Simulation summary

The band of the bend of OH bonded to Si (mixed with the Si-O stretch of OH bonded to Si; motion of the slab's own bonds; the lower in wavenumber of 2 such; one mode per cell) at the reacting site before the step Hf-O-H* + ZnEt2 → Hf-O-ZnEt* + C2H6 (earlier: HfCl4 binds at O-H and loses Cl as HCl, then H2O replaces the grafted group's Cl with OH, releasing HCl (three times)) on hydroxylated α-cristobalite SiO2(101) (single silanols, 4.9 OH/nm²) (cell area 1.6 nm²) was studied in rev-vdW-DF2 (remark: such values missed their lab check in r2SCAN+rVV10), where its harmonic vibrational frequency equals 875 cm-1.